Simulation summary

Within PBEsol ΔSCF on r2SCAN+rVV10 geometries, a Si atom (bonded to 2 H and 2 N) of intact adsorbed SiH2(NHtBu)2 on monoclinic HfO2(-111) fluorinated to 18.3 F atoms/nm² (coverage = 0.76/nm2) (remark: not checked against measurements; the surface is metastable, as it has a lower form; a bond of the surface opens) is found to have a core-level Si 2p3/2 binding-energy shift (relative to Si bonded to 2 H and 2 N in gaseous SiH2(NHtBu)2) of 0.54 eV. An O atom (bonded to 1 In, 1 Ga and 1 Zn; 2.90 Å from the defect) at an O vacancy (charge 0; the missing O was bonded to 3 In and 1 Zn; nearest metals Zn at 1.9 Å, In at 1.9 Å, In at 2.1 Å, In at 2.3 Å and Ga at 3.3 Å) in amorphous In-Ga-Zn-O (In:Ga:Zn = 2:1:3) was studied in DFT (r2SCAN) (remark: not checked against measurements; a learned potential made the glass; with the core hole its sign may differ), where its initial-state oxygen 1s core-electron binding energy minus its mean value in the film without defects equals 0.16 eV and its ΔEB(O 1s, initial state) with respect to the same site in the defect-free cell equals 0.10 eV. An O atom (bonded to 1 In, 1 Ga and 1 Zn; to 1 In, 1 Ga and 2 Zn without the defect; 3.69 Å from the defect) at an O vacancy holding two H (charge +2; as one H on metal and a hydroxyl; the missing O was bonded to 3 In and 1 Ga; nearest metals In at 2.1 Å, In at 2.2 Å, Ga at 2.4 Å, In at 2.4 Å and Ga at 3.7 Å) in amorphous In-Ga-Zn-O (In:Ga:Zn = 3:2:1) was studied in HSE06 on r2SCAN geometries (remark: such values missed their lab check; a learned potential made the glass), where its C_Q (e²qQ/h) of ¹⁷O equals 4.68 MHz. HCHO(ads) → HCO(ads) + H(ads) on Ir(111) at a CO precoverage of 7.8 nm⁻² (surface cell area 1.03 nm²) was studied in harmonic transition-state theory on rev-vdW-DF2 (remark: this method missed its lab check on clean surfaces' barriers; the layer rearranges into a higher form than its reference, and a lower one may exist; any barrier to entering the layer is left out; the saddle is mainly another motion than the bond's breaking), where its common logarithm of the reaction probability per surface collision from the gas phase at 300 °C, layer blocking not included equals -0.4. Within r2SCAN+rVV10, a Ti atom (in C3H8O2Ti; bonded to 2 O, and to 2 O of the surface) of the adsorbed product of the step (O)2Ti(OiPr)2* + H2O → (O)2Ti(OH)(OiPr)* + iPrOH (earlier: Ti(OiPr)4 binds at O-H and loses OiPr as iPrOH, then the grafted group loses OiPr as iPrOH to another O-H) on hydroxylated anatase TiO2(001) slab with 4.7 terminally bound OH per nm² of surface (coverage = 0.78/nm2) (remark: the real surface's full reconstruction is left out; the product may have lower forms) is found to have a shortest Ti–O bond length of 1.77 Å, a largest bonded Ti–O distance of 1.83 Å, a min. Ti-O bond length (to surface) of 1.80 Å, a max. Ti-O bond length (adsorbate-substrate) of 1.81 Å and a height above the topmost non-hydrogen atom of the adsorbate-free surface of 1.1 Å. Within HSE06 ΔSCF on r2SCAN+rVV10 geometries, a C atom (in C10H10ClHf; bonded to H, 2 C and Hf; one of 10 alike) of reacted HfCp2Cl2 (split into C10H10ClHf (on O) and Cl (on Zr)) on hydroxylated m-ZrO2(-111) at a bridging OH coverage of 4.5 nm⁻² (coverage = 0.75/nm2) (remark: not checked against measurements; other products may be lower) is found to have a core-level C 1s binding-energy shift (relative to C bonded to H, 2 C and Hf in gaseous HfCp2Cl2) of -0.57 eV. The point defect Bi_Y in cubic yttrium oxide (on Y bonded to 6 O at 2.28 Å on average, magnetization 1 μB per cell at charge -3 and 0 μB per cell at charge -4) was studied in hybrid DFT (HSE06) (remark: one charge is never the lowest (negative U); it has rearranged away from the named sites; the same atoms are lower as another defect; such barriers missed their lab check, and real ones can be far lower), where its classical e⁻ capture barrier (CCD curve crossing, q_initial = -3) equals 0.09 eV and its Marcus activation energy for electron capture by the defect in charge state -3 equals 0.08 eV. the elementary step Mo(acac)3* → Mo(CH3C(O)CC(CH3)O)(acac)2* + H* on Mo(110) with 24.0 B nm⁻² preadsorbed (1.75 nm² cell, acac: acetylacetonate) was studied in r2SCAN+rVV10//rev-vdW-DF2 (remark: the same calculation in rev-vdW-DF2 missed its lab check on clean surfaces' barriers; the search may have missed a lower arrangement of the layer; the clean surface was searched harder than the layer; it binds differently on the clean surface), where its ETS(covered) − ETS(clean), both relative to the gas phase equals 5.52 eV.